1. a-Al2O3 (7.2 OH/nm²), reaction Mo(CO)6 → Mo(CO)5* + CO at a full inhibitor layer of hexafluoroacetylacetone (enol) (bound by Hhfac + OH* → C5HO2F6* + H2O; 2.7 per nm²), 1.11 nm² periodic slab, gas held at 10 Pa: transition-state theory on r2SCAN+rVV10 (remark: not checked against measurements; from a constrained structure, not a true saddle; one patch of a glass that a learned potential made; the final products' energy is unknown; the slab has a lower form; with estimated vibrations) log10 of the net rate per site in s⁻¹ at 150 °C, for this reaction in the absence of competing ones -77.6, log10 of the net rate per site in s⁻¹ at 250 °C, for this reaction in the absence of competing ones -62.8, log10 of the net rate per site in s⁻¹ at 350 °C, for this reaction in the absence of competing ones -52.8
2. beta-silicon nitride [P6_3/m], Cd_Si, N↑ − N↓ equivalent to 2 μB at q = 0 and 1 μB at q = -1: HISS (remark: the spin is unsure; this method missed its lab check) trap level E_t − E_v (-/0) 1.12 eV, trap depth E_c − E_t (-/0) 5.50 eV